Q: What does PET-OMat-S (machine-learned potential) give for hexagonal Hf4C2AsS [P-6m2]?
A: The V/N is 15.4 Å3/atom.

Task: estimate the GGA-PBEsol result for orthorhombic Sn3Pb3C4Ge2 [Pmm2].
Answer: V/N 21.0 Å3/atom

Q: What does r²SCAN give for trigonal Co-Al-Sn compound Co2Al2Sn [P-3m1] (constrained to the Co2Al2Ge lattice)?
A: The ⟨d_NN⟩ is 2.365 Å and the mean Sn-site bond distance (CN = 6) is 2.403 Å.

Task: estimate the GGA-PBEsol result for monoclinic CaAg2GeS3Se [P21].
Answer: hole conductivity effective mass (directional harmonic mean) 0.642 m0